At the DFT (r2SCAN) level, a nitrogen atom occupying a sulfur lattice site (NS) (site 1 of 6) in Hg2 S6 Se1 Zn5 in Cm, No. 8 (8.33% N-doped) shows a cell parameter a of 12.95 Å, a b-axis length of 3.812 Å, a lattice constant c of 11.88 Å, a doped-site bond distance d_avg, averaged over the 4 nearest neighbours of 2.009 Å and a volumetric strain based on volume per atom of -3.540 %.
At the AM05 level, a lutetium atom occupying a scandium lattice site (LuSc) in Rh4 Sc1 in C2/m, No. 12 (1 out of 6) (remark: doubtful: it includes the strain energy of another functional's geometry) shows a substitution energy E_sub of 0.41 eV.
At the BEEF-vdW level, a (001) film of Y2CoAl4Ge2 (about 10 Å thick (on the ordered crystal's own axes), with Sc for the outermost Y) shows a density of electronic states g(E) within roughly 0.2 eV on either side of the Fermi level of 0.568 states/eV per atom.
At the DFT-PBEsol level, Hf1 K2 O6 Zr1 in Cm, No. 8 shows an ε(0) of 12.4.